DFT results

Si2CN4 [Aea2], Zr on C's site by r²SCAN with HSE06 band edges + a polaron self-interaction correction (remark: such peaks were too low in GaN) => peak photon energy emitted if electron capture by the +1 charge state is radiative 3.03 eV